First-principles data

When FeF2 (P42/mnm) is measured, the formation enthalpy is -711.3 kJ/mol (298 K). With r²SCAN+U+rVV10, we obtain for iron(II) fluoride [C2/m] a heat of formation of -2.49 eV per atom.
Calculations on Zn3Al2Sb2Te3 [Imm2] with r²SCAN+rVV10 yield a heat of formation of -0.41 eV per atom.
With DFT (r2SCAN), we obtain for Ba2La2Mn4O11 [Cmmm] a heat of formation of -2.83 eV per atom.
Calculations on AgF5K2 [P4/mmm] with DFT (r2SCAN) yield a heat of formation of -2.13 eV per atom.
With r²SCAN+rVV10, we obtain for BaBiIO2 [C2/m] a heat of formation of -2.04 eV per atom.
With DFT (r2SCAN), we obtain for As2Mn2NiSr [P2/c] a heat of formation of -0.63 eV per atom.
With DFT (r2SCAN), we obtain for AsPdSr2 [Fm-3m] a heat of formation of -0.86 eV per atom.
With DFT-PBE, we obtain for Al2Se4Sr [I-4] a heat of formation of -1.22 eV per atom.
Calculations on double perovskite HoO6RuSr2 with DFT-PBE yield a heat of formation of -2.46 eV per atom.
With DFT (r2SCAN), we obtain for As3Mn4O [Pm] a heat of formation of -0.68 eV per atom.
Calculations on AlMnO5Sr2 [Ima2] with hybrid DFT (HSE06) yield a heat of formation of -2.75 eV per atom.
Calculations on F6NpRb [Fm-3m] with DFT (r2SCAN) yield a heat of formation of -3.52 eV per atom.
As measured, KS (P-62m) has a formation enthalpy of -432.2 kJ/mol for K2S2 (298 K). Calculations on dipotassium disulfide [P-62m] with DFT (r2SCAN) yield a heat of formation of -1.11 eV per atom.
As measured, Li2SiF6 (P321) has a formation enthalpy of -688.9 kcal/mol, or -3.319 eV/atom (298 K). With hybrid DFT (HSE06), we obtain for lithium hexafluorosilicate [P42/m] a heat of formation of -3.24 eV per atom.
Calculations on antiperovskite Fe3NPt with r²SCAN+rVV10 yield a heat of formation of -0.24 eV per atom.
Calculations on Cs2F5Pd [P4/mmm] with DFT (r2SCAN) yield a heat of formation of -2.38 eV per atom.